We ran r2SCAN+rVV10 on a free-standing HfO2 slab (parent phase: tetragonal P42/nmc, orientation: (110), cation layers: 2) (Miller indices refer to a 3.6 × 3.6 × 5.2 Å cell, 2 O per 26 Å² cell on each surface replaced by 2 F each) (remark: not checked against measurements; the film left that phase as it relaxed, and what it became depends on the search) and found that its mean bond length in cation layer 1 (counted from the surface, mean of both faces) is 2.077 Å.